Simulation summary

With PET-MAD, harmonic (on a structure that the potential relaxed and DFT didn't), we obtain for PaCsSe₃ in Pm3̄m, No. 221 (element: Cs) a root-mean-square displacement of Cs along one axis at 298 K by a learned potential of 0.127 Å.